Simulation summary

Within r2SCAN+rVV10, the band of the antisymmetric N-H stretch of weakly hydrogen-bonded NH2 bonded to Hf and Si (the lower in wavenumber of 2 such; one mode per cell) at the reacting site before the step N-HfCl(NH2)2* + NH3 → N-Hf(NH2)3* + HCl (earlier: HfCl4 binds at N-H and loses Cl as HCl, then NH3 replaces the grafted group's Cl with NH2, releasing HCl (twice)) on β-Si3N4(0001) with 6.0 NH2 and 6.0 NH per nm² (1.5 nm² cell) is found to have a mean internuclear distance r of the bonds taking part in the stretch of 1.015 Å, a k_∥ (Cartesian, interatomic, along the bond) of 40.2 eV/Å² and a length of the H···N hydrogen bond of 2.27 Å.
Within r2SCAN+rVV10, the band of the Ge-Si stretch of SiH bonded to two Cl and Ge (one mode per cell) at the reacting site after the step SiH2Cl2(g) → SiHCl2* + H* (at the two atoms of one dimer (bare Ge and bare Ge)) on clean Ge(001)-2×1 (2.6 nm² cell) (remark: the product may have lower forms) is found to have a mean internuclear distance r of the bonds taking part in the stretch of 2.357 Å, a k_∥ (Cartesian, interatomic, along the bond) of 9.4 eV/Å² and a proportion of the band due to the named motion of 67 %.
Within r2SCAN+rVV10, the band of the Ge-H stretch of GeH2 bonded to Ge (the lower in wavenumber of 2 such; one mode per cell) at the reacting site after the step Ge2H6(g) → Ge2H5* + H* (at the two atoms of one dimer (bare Si and bare Ge)) on (2×1) reconstruction of clean Si(001) (2.4 nm² surface cell) (remark: the product may have lower forms) is found to have a mean internuclear distance r of the bonds taking part in the stretch of 1.533 Å and a k_∥ (Cartesian, interatomic, along the bond) of 15.6 eV/Å².
The band of the symmetric Si-Cl stretch of Cl bonded to Si (the higher in wavenumber of 2 such; one mode per cell) at the reacting site after the step O-H* + Si2Cl6 → O-Si(SiCl3)Cl2* + HCl (SiCl3 = trichlorosilyl) on amorphous SiO2 with 4.1 OH per nm² (1.5 nm² cell) was studied in rev-vdW-DF2 (remark: one small patch, and a learned potential made the glass; the product may have lower forms), where its mean internuclear distance r of the bonds taking part in the stretch equals 2.054 Å.
Within GGA-PBEsol, the band of the antisymmetric C-H stretch of CH3 bonded to N (the highest in wavenumber of 3 such; 2 modes per cell) at the reacting site after the step Ti(NMe2)4 → Ti(NMe2)3* + NMe2* on clean Ir(111) (1.0 nm² surface cell) (remark: the product may have lower forms) is found to have a mean internuclear distance r of the bonds taking part in the stretch of 1.100 Å.
Within r2SCAN+rVV10, the band of the Hf-O stretch of OH bonded to two Hf (mixed with the bend of OH bonded to two Hf; the higher in wavenumber of 2 such; one mode per cell) at the reacting site after the step O-H* + HfCl4 → O-HfCl3* + HCl on hydroxylated monoclinic HfO2(-111), with 2.3 terminal OH and 2.3 bridging OH per nm² (1.3 nm² cell) (remark: the product may have lower forms) is found to have a mean internuclear distance r of the bonds taking part in the stretch of 2.047 Å and a k_∥ (Cartesian, interatomic, along the bond) of 11.4 eV/Å².